SrAg2GeS4 (I222); phonons at Γ and the response to a field (r²SCAN); low-frequency dielectric constant used as input to AMSET 13.1; polar phonon effective energy ħω_eff 22 meV
GaZn2O2N (Cmc21), temperature: 600, bands: hse06, carriers: electrons, doping: 19; phonons at Γ and the response to a field (r²SCAN); low-frequency dielectric constant used as input to AMSET 9.5; polar phonon effective energy ħω_eff 73 meV
AlZnAsSe (R3m); phonons at Γ and the response to a field (r²SCAN); low-frequency dielectric constant used as input to AMSET 10.0; polar phonon effective energy ħω_eff 35 meV
Al2ZnGeN4 (I-42m); phonons at Γ and the response to a field (r²SCAN); low-frequency dielectric constant used as input to AMSET 8.8; polar phonon effective energy ħω_eff 97 meV
ZnAg2SiTe4 (I-4); phonons at Γ and the response to a field (r²SCAN+rVV10); low-frequency dielectric constant used as input to AMSET 11.1; polar phonon effective energy ħω_eff 22 meV
Hg4BeIn2Te8 (I-4m2); phonons at Γ and the response to a field (r²SCAN+rVV10); low-frequency dielectric constant used as input to AMSET 18.9; polar phonon effective energy ħω_eff 9 meV
ZnMg4Se5 (Cmc21), temperature: 900, bands: hse06, carriers: holes, doping: 19; phonons at Γ and the response to a field (r²SCAN+rVV10); low-frequency dielectric constant used as input to AMSET 7.1; polar phonon effective energy ħω_eff 39 meV
NaCuSe2 (Pnnm), temperature: 600, bands: hse06, carriers: holes, doping: 19; phonons at Γ and the response to a field (r²SCAN+rVV10); low-frequency dielectric constant used as input to AMSET 13.8; polar phonon effective energy ħω_eff 25 meV